Computed values

According to r²SCAN, orthorhombic NaCu3ZrSe2S2 (Cmm2) (remark: doubtful: the cell is unstable against strain in DFT) has a Hill shear modulus of 12.11 GPa, an isotropic Young's modulus in the Voigt–Reuss–Hill (VRH) scheme of 33.30 GPa, a Hill-averaged Poisson ratio of 0.375, a longitudinal sound velocity v_l (polycrystalline) of 3.706 km/s, a speed of sound (shear waves, polycrystal) of 1.656 km/s and a Debye temperature from elastic constants of 198.4 K.